DFT results

Within HSE06, Mg on Si's site next to P on Si's site in 4H-SiC in P63mc (4H polytype, charge 0, spin 1/2, on the quasi-cubic site of Si and the quasi-cubic site of Si, about C1 symmetry, nucleus: C with 3 Si at 1.85 to 1.87 Å and 1 Mg at 2.19 Å, with the most spin) is found to have an isotropic ¹³C hyperfine coupling constant of 48.1 MHz, an anisotropic ¹³C HFC A<sub>aniso</sub> (A∥ = A<sub>iso</sub> + 2A_aniso) of 52.2 MHz, a Voronoi atomic spin population ρ of 0.557 electrons, a l = 0 projected spin population in the atom's PAW sphere of 0.017 electrons and a l = 1 component of the spin population in the atom's PAW sphere of 0.294 electrons.

Cd at a substitutional site in C in No. 227 (charge -1, spin 1/2, about C3v symmetry, nucleus: C with 4 C at 1.52 to 1.54 Å, 3.67 Å from the atom with the most spin, mean of 3 alike) was studied in r²SCAN on HSE06 geometries (remark: in a test radical the isotropic part was over 25% off the all-electron value), where its isotropic ¹³C hyperfine coupling constant equals 7.42 MHz and its anisotropic ¹³C HFC A<sub>aniso</sub> (A∥ = A<sub>iso</sub> + 2A_aniso) equals 1.37 MHz.

Within HSE06, C on O's site next to Lu on Hf's site in monoclinic HfO2 in P21/c (charge +2, spin 1/2, on the O site with 3 Hf at a mean 2.08 Å, about C1 symmetry, nucleus: C with 2 O at 1.37 to 1.41 Å, 2 Hf at 2.30 to 2.50 Å and 1 Lu at 2.65 Å, part of the defect and with the most spin) is found to have an isotropic ¹³C hyperfine coupling constant of 82.1 MHz, an anisotropic ¹³C HFC A<sub>aniso</sub> (A∥ = A<sub>iso</sub> + 2A_aniso) of 59.3 MHz, a Voronoi atomic spin population ρ of 0.541 electrons, a l = 0 projected spin population in the atom's PAW sphere of 0.021 electrons and a l = 1 component of the spin population in the atom's PAW sphere of 0.294 electrons.

Li in an interstitial position neighboring C incorporated on the Si sublattice in α-quartz O<sub>2</sub>Si (charge 0, spin 1/2, about C1 symmetry, nucleus: C with 3 O at 1.32 to 1.40 Å, part of the defect and with the most spin) was studied in r²SCAN on HSE06 geometries (remark: in a test radical the isotropic part was over 25% off the all-electron value), where its isotropic ¹³C hyperfine coupling constant equals 522 MHz and its anisotropic ¹³C HFC A<sub>aniso</sub> (A∥ = A<sub>iso</sub> + 2A_aniso) equals 74.7 MHz.

La incorporated on the Al sublattice neighboring C incorporated on the Al sublattice in corundum (Al<sub>2</sub>O<sub>3</sub>) (charge +2, spin 1/2, about C1 symmetry, nucleus: C with 3 O at 1.28 to 1.30 Å, part of the defect, 2.64 Å from the atom with the most spin) was studied in HSE06, where its isotropic ¹³C hyperfine coupling constant equals 0.07 MHz, its anisotropic ¹³C HFC A<sub>aniso</sub> (A∥ = A<sub>iso</sub> + 2A_aniso) equals 0.66 MHz and its Voronoi atomic spin population ρ equals -0.001 electrons.

C on B's site next to Mg on B's site in h-BN in P63/mmc (at the measured lattice, charge +1, spin 1/2, about C1 symmetry, nucleus: C with 3 N at 1.31 to 1.40 Å, part of the defect, 4.02 Å from the atom with the most spin) was studied in r²SCAN on HSE06 geometries (remark: in a test radical the isotropic part was over 25% off the all-electron value), where its isotropic ¹³C hyperfine coupling constant equals -0.25 MHz and its anisotropic ¹³C HFC A<sub>aniso</sub> (A∥ = A<sub>iso</sub> + 2A_aniso) equals -0.51 MHz.

Sn incorporated on the Ga sublattice neighboring C incorporated on the O sublattice in β-Ga<sub>2</sub>O<sub>3</sub> (charge 0, spin 1/2, on the Ga site with 6 O at a mean 2.00 Å and the O site with 3 Ga at a mean 1.87 Å, about Cs symmetry, nucleus: C with 2 Ga at 1.87 Å and 1 Sn at 2.01 Å, part of the defect and with the most spin) was studied in HSE06 (remark: this charge is never the stable one), where its isotropic ¹³C hyperfine coupling constant equals 84.5 MHz, its anisotropic ¹³C HFC A<sub>aniso</sub> (A∥ = A<sub>iso</sub> + 2A_aniso) equals 70.7 MHz, its Voronoi atomic spin population ρ equals 0.819 electrons, its l = 0 projected spin population in the atom's PAW sphere equals 0.026 electrons and its l = 1 component of the spin population in the atom's PAW sphere equals 0.401 electrons.

Si on the N site neighboring C incorporated on the N sublattice in beta-N<sub>4</sub>Si<sub>3</sub> in No. 176 (charge -1, spin 1/2, on the N site with 3 Si at a mean 1.73 Å and the N site with 3 Si at a mean 1.73 Å, about C1 symmetry, nucleus: C with 4 Si at 1.82 to 1.95 Å, part of the defect, 3.37 Å from the atom with the most spin) was studied in DD-PBE0 on HSE06 geometries (remark: this charge is never the stable one), where its isotropic ¹³C hyperfine coupling constant equals 79.6 MHz, its anisotropic ¹³C HFC A<sub>aniso</sub> (A∥ = A<sub>iso</sub> + 2A_aniso) equals 6.21 MHz and its Voronoi atomic spin population ρ equals 0.084 electrons.

Within PBEsol on HSE06 geometries, C on O's site next to Mg on Zr's site in monoclinic ZrO2 in P21/c (charge -1, spin 1/2, on the O site with 3 Zr at a mean 2.09 Å, about C1 symmetry, nucleus: C with 1 O at 1.40 Å, 3 Zr at 2.27 to 2.61 Å and 1 Mg at 2.50 Å, part of the defect and with the most spin) (remark: this charge is never the stable one) is found to have an isotropic ¹³C hyperfine coupling constant of 35.3 MHz, an anisotropic ¹³C HFC A<sub>aniso</sub> (A∥ = A<sub>iso</sub> + 2A_aniso) of 48.7 MHz and a Voronoi atomic spin population ρ of 0.548 electrons.